Computed values

In5Ga3As8 (P3m1, #156), neutral V(As) (next to 4 In), 32 atoms per supercell
functional: DFT (LDA)
remark: doubtful
total magnetic moment per cell: 0.000 μB
maximum spin magnetic moment on a single atom: 0.000 μB

ScCoPdZn (F-43m, #216), Ni(Pd), 1 out of 8
functional: DFT-r2SCAN
unit-cell parameter a: 6.096 Å
average of the 8 shortest interatomic distances from the doping site: 2.584 Å
ΔV_atom/V_atom: -1.038 %

Pb2STe (C2/m, #12), (001) slab, 21.5 Å thick layer
functional: DFT (LDA)
conduction band minimum below the vacuum level: 3.89 eV

Zr3Ta2Ti3Si8 (Pm, #6), neutral V(Zr) (site 2 of 3), 32 atoms per supercell, pure elements as reference
functional: DFT-r2SCAN
formation energy E_f: 3.28 eV